Simulation summary

r2SCAN+rVV10 gives ScTe (P4/nmm, tetragonal) a lightness (L*) of 54, a color coordinate a* of 0.00, a CIELAB b* of -10 and a C*ab of 10. r2SCAN gives PdAu₃Ga₃ (C2/m, monoclinic) a lightness (L*) of 85, a color coordinate a* of 0.00, a CIELAB b* of 3 and a C*ab of 3. r2SCAN gives ScMg₃Pd₁₂ (P4/mmm, tetragonal) a lightness (L*) of 80, a color coordinate a* of -2, a CIELAB b* of -4 and a C*ab of 4. r2SCAN gives WMo₂Fe (Cmmm, orthorhombic) a lightness (L*) of 81, a color coordinate a* of 1, a CIELAB b* of 2 and a C*ab of 2. r2SCAN predicts that MnNi2AgN (P4/mmm) has a lightness (L*) of 75, a color coordinate a* of 6, a CIELAB b* of 7 and a C*ab of 9. r2SCAN gives Sc₅Mg₄Ti (P4/mmm, tetragonal) a lightness (L*) of 79, a color coordinate a* of 2, a CIELAB b* of 2 and a C*ab of 3. r2SCAN predicts that Li₆Eu₂P₅ (I4/mmm, tetragonal) has a lightness (L*) of 59, a color coordinate a* of 0.00, a CIELAB b* of -8 and a C*ab of 8. r2SCAN gives Y₂Pt₃AgAl₄ (P4̄m2, tetragonal) a lightness (L*) of 82, a color coordinate a* of 1, a CIELAB b* of 8 and a C*ab of 8. r2SCAN predicts that Ag₃ZnGa₇ (C2/m, monoclinic) has a lightness (L*) of 91, a color coordinate a* of 0.00, a CIELAB b* of 1 and a C*ab of 1. r2SCAN gives In5Ga (Cmmm) a lightness (L*) of 96, a color coordinate a* of 0.00, a CIELAB b* of 0.00 and a C*ab of 0.00. r2SCAN predicts that Zr4Ru5In (P4/mmm) has a lightness (L*) of 76, a color coordinate a* of 1, a CIELAB b* of -2 and a C*ab of 3. r2SCAN predicts that AgAuSn₂ (P2₁/m, monoclinic) has a lightness (L*) of 89, a color coordinate a* of -2, a CIELAB b* of 3 and a C*ab of 4. r2SCAN predicts that LiRhIn₂ (Fm3̄m, cubic) has a lightness (L*) of 70, a color coordinate a* of 3, a CIELAB b* of -4 and a C*ab of 5. r2SCAN predicts that ScRhGe (P-62m) has a lightness (L*) of 72, a color coordinate a* of 3, a CIELAB b* of -4 and a C*ab of 5. r2SCAN gives LaAuCd₂ (Cmcm, orthorhombic) a lightness (L*) of 82, a color coordinate a* of 2, a CIELAB b* of 0.00 and a C*ab of 2. r2SCAN gives Zn17Al2 (R-3m) a lightness (L*) of 93, a color coordinate a* of 0.00, a CIELAB b* of 0.00 and a C*ab of 0.00. r2SCAN predicts that La₅Rh₂Ga₅ (C2/m, monoclinic) has a lightness (L*) of 78, a color coordinate a* of 2, a CIELAB b* of 2 and a C*ab of 3. r2SCAN predicts that Y₂Co₃Al₁₄ (P6₃/mmc, hexagonal) has a lightness (L*) of 80, a color coordinate a* of 1, a CIELAB b* of 0.00 and a C*ab of 1. r2SCAN predicts that Fe2Co4Zn2C (I4/mmm) has a lightness (L*) of 77, a color coordinate a* of 2, a CIELAB b* of 7 and a C*ab of 7. r2SCAN gives ZrVAl6 (P4/mmm) a lightness (L*) of 79, a color coordinate a* of -4, a CIELAB b* of 0.00 and a C*ab of 4. r2SCAN predicts that Ag₂Au₇Ge₂ (Immm, orthorhombic) has a lightness (L*) of 87, a color coordinate a* of -1, a CIELAB b* of 6 and a C*ab of 6. r2SCAN predicts that In₆Ga₈Sn (R3̄, rhombohedral) has a lightness (L*) of 92, a color coordinate a* of -1, a CIELAB b* of 4 and a C*ab of 4. r2SCAN gives Ti₈Ni₃Ru (P4/mmm, tetragonal) a lightness (L*) of 80, a color coordinate a* of -3, a CIELAB b* of 4 and a C*ab of 5. r2SCAN gives BaIrZn₃ (Imma, orthorhombic) a lightness (L*) of 68, a color coordinate a* of -5, a CIELAB b* of 3 and a C*ab of 6.